* CaFe2As2 (calcium iron arsenide) (#164): LDA (remark: not the ground state; doubtful) formation energy -0.44 eV per atom
* hexagonal NNi3, biaxially strained by -1.2% in the (10-10) plane: r²SCAN lowest optical phonon at the zone centre (negative if imaginary) 142.2 cm⁻¹